LN-type ZnTiO<sub>3</sub>, point defect Ti<sub>Zn</sub>, Δμ at the growth limit of lowest defect ΔH<sub>f</sub> by r2SCAN with HSE06 band edges (remark: further charges may be stable) -> formation energy for E<sub>F</sub> in the middle of the band gap -1.70 eV